According to DFT-r2SCAN, a neutral missing Fe atom (VFe) in Pt₅Fe₄ (space group I4/mmm, no. 139) (27-atom supercell) has a D(E) averaged from about 0.4 eV below to about 0.4 eV above EF of 0.701 states/eV per atom, a spin polarisation near the Fermi level of -43.37 %, a total magnetic moment per cell of 41.34 μ_B and a maximum atom-resolved spin moment of 3.393 μ_B.
According to DFT-PBEsol, W2Fe3Si (space group P63/mmc) has an a of 4.698 Å and a unit-cell edge length c of 7.555 Å.
At the DFT-r2SCAN level, a neutral missing Sb atom (VSb) (next to 1 Al and 3 Ga) in AlGa₃InSb₅ (space group P1, no. 1) (30-atom supercell, referenced to the pure elements) (remark: doubtful: it includes the strain energy of another functional's geometry) shows a formation energy E_f of 3.69 eV.
According to DFT-r2SCAN, Ni substituting for Fe in Nb5Fe (space group P4/mmm) (1 in 4) has a D(E) averaged from about 0.4 eV below to about 0.4 eV above EF of 1.053 states/eV per atom, a spin polarisation near the Fermi level of 2.33 %, a total magnetic moment per cell of 1.519 μ_B and a maximum atom-resolved spin moment of 2.180 μ_B.
According to DFT-HSE06, a substitutional Ga impurity at the Al site (GaAl) (site 2 of 2) in Al₄BaO₇ (space group Pmn2₁, no. 31) (with 12.5% gallium) has a calculated widest DOS gap near the Fermi level EF of 5.776 eV and a calculated occupied-unoccupied gap of 5.776 eV.
According to MS-PBEl, the (010) surface of CdZnSeTe (space group Cc) (17.2 Å film) has an ionization potential of 5.38 eV.
According to vdW-DF2, a substitutional In impurity at the Fe site (InFe) in FeLa₂LiO₆ (space group R-3, no. 148) (1 out of 4) (remark: not the ground state) has a total magnetic moment per cell of 7 μ_B and a maximum atom-resolved spin moment of 2.284 μ_B.
At the DFT-PBEsol level, Zn₃Mg₂S₄Se (space group Cm, no. 8) shows a min. optical phonon freq. at Γ (imag. as negative) of 58.06 1/cm.
According to DFT-HSE06, a substitutional Cd impurity at the Au site (CdAu) in AlAu₂Hf₃ (space group Fd-3m, no. 227) (1 out of 8) has a calculated occupied-unoccupied gap of 0.000 eV.
According to mBEEF, InAlCoZr₃Hf₃ (space group P-6, no. 174) has an E_form of -0.29 eV/atom.
At the DFT-HSE06 level, Hf₄P₅ (space group I4/m, no. 87) shows a calculated Eg of 0.00 eV.
At the DFT-HSE06 level, Cu₆Ni₅Rh (space group P2/m, no. 10) (remark: doubtful: the cells may be in different spin or electronic states, so their differences needn't come from the stated change) shows a net spin moment of 0.40 μB per atom.
At the DFT-HSE06 level, a substitutional In impurity at the Pb site (InPb) (site 1 of 2) in CdPbSe₂ (space group C2/m, no. 12) (1 out of 12) shows a calculated widest DOS gap near the Fermi level EF of 0.597 eV and a calculated occupied-unoccupied gap of 0.000 eV.
At the r2SCAN+D3(BJ) level, a 2D slab of AlPS₄ (space group C2/m, no. 12) (1 layer thick) shows an E_form of -0.70 eV/atom.
At the DFT-r2SCAN level, SmRbC₂O₆ (001) (space group C2/c, no. 15) (d_slab = 13.3 Å) shows a maximum atom-resolved spin moment of 4.891 μ_B.
At the DFT-PBEsol level, Ag substituting for Cu in Ca2LaCu (space group P4mm) (1 in 8) shows a substitutional energy of -0.36 eV.
According to BEEF-vdW, a substitutional Fe impurity at the Rh site (Fe(Rh)) in CuRhV₆ (space group Pm-3, no. 200) (1 out of 4) has a D(E) averaged from about 0.4 eV below to about 0.4 eV above EF of 1.075 states/eV per atom.
At the DFT-PBEsol level, a neutral missing Sn atom (VSn) (site 4 of 4) in ordered Sn₀.₄Ge₀.₆ (space group Cm, no. 8) (Sn-rich limit, 30-atom supercell) shows a formation energy E_f of 2.42 eV.
According to v2-sregTM, Hf2MoPd (space group Fm-3m) has a D(E) averaged from about 0.4 eV below to about 0.4 eV above EF of 0.502 states/eV per atom.
According to HISS, Cr substituting for Fe in MnFe2Pt2Ni5 (space group C2/m) (1 in 6) (remark: doubtful: the cells may be in different spin or electronic states, so their differences needn't come from the stated change) has a D(E) averaged from about 0.4 eV below to about 0.4 eV above EF of 0.241 states/eV per atom, a spin polarisation near the Fermi level of -22.89 %, a total magnetic moment per cell of 47.84 μ_B and a maximum atom-resolved spin moment of 4.057 μ_B.
At the DFT-r2SCAN level, neutral antisite Ag on the Zn sublattice (AgZn) (next to 12 Zn) in Zn₁₄AgHf (space group Amm2, no. 38) (32-atom supercell, referenced to the pure elements) shows a formation energy E_f of -0.10 eV.
At the DFT (LDA) level, Pd₃Te₄ (10-11) (space group R-3m, no. 166) (d_slab = 10.5 Å) shows an E_vac − EF of 4.88 eV.
At the HISS level, CoPdAu2Ni3 (space group Imm2) shows a calculated Eg of 0.00 eV.
According to DFT-PBEsol, a substitutional Al impurity at the Cd site (AlCd) (site 4 of 6) in Cd₆STe₅ (space group P3m1, no. 156) (1 out of 18) has a calculated widest DOS gap near the Fermi level EF of 0.351 eV and a calculated occupied-unoccupied gap of 0.000 eV.